MACE-MPA-0 (machine-learned potential) predicts that a neutral nickel-site vacancy (site 2 of 2) in Ni₃GeSe₄ (I-42m) (32-atom cell, from the pure elements) has a ΔEf of 0.12 eV. DFT-LDA gives a neutral Mo vacancy (site 2 of 3) in TiMo3Se4Te4 (P3m1) (36-atom cell, from the pure elements) (remark: doubtful: it includes the strain energy of another functional's geometry) a ΔEf of 3.83 eV.